Simulation summary

r2SCAN run on tetragonal Cd4CsAs3 (space group P4/mmm), neutral missing Cd atom (VCd) finished: change of the net moment by a vacancy = 0.00 μB